MgScCl4 (P-3m1), element: Sc by r2SCAN+U+V => average linear-response Hubbard U (r2SCAN) 4.19 eV, r2SCAN linear-response inter-site V averaged over the ligands 0.29 eV
Hf7Co6Cu2Sb8 (Imm2) by r²SCAN => V/N 19 A^3/atom
Co6PdPt (Fm-3m) by PBEsol => bulk elastic modulus 231 GPa
In3GaAl4As8 (P-42m) by r²SCAN => V/N 25 A^3/atom
CoPd5Pb3BiSe4 (P1) by r²SCAN => ΔEf -0.4 eV per atom
TiPd4Cu3 (Im-3m), double counting: fixed, bands: r2scan, kelvin: 600 by r2SCAN+DMFT at 600 K with a fixed double counting, paramagnetic => band gap of the paramagnetic state from DMFT 0.0 eV, ratio of the DMFT effective mass to the band mass 1.30, DMFT electronic specific heat coefficient per formula unit 21.0 mJ/(mol K²), largest long-time local moment (z component, paramagnetic DMFT) 0.40 Bohr magnetons, largest instantaneous local magnetic moment along one axis from DMFT 1.59 Bohr magnetons
BeB2C2 (Cc) by r²SCAN => shear modulus G 144 GPa, elastic modulus 343 GPa
La2CuTi2O8 (Cmmm) by HSE06 => theoretical minimum direct band gap 2.88 eV, mass density 6.13 g/cm³, E_hull (compound itself excluded from the hull) 148 meV/atom
Ni2FeNbO6 (R3) by r2SCAN+U => bulk elastic modulus 192 GPa
Mn4Sn (I4/m) by r²SCAN => V/N 16 A^3/atom
BaWCu2 (P-3m1) by r²SCAN (remark: the magnetic order is undecided) => largest local moment 0.04 Bohr magnetons, saturation magnetisation μ_0M_s 0.00 T, magnitude of the spin polarization at the Fermi level 5 %
Li2HgSnSe4 (Pmn21), (120) surface by r2SCAN+rVV10 => surface energy 0.3 J/m^2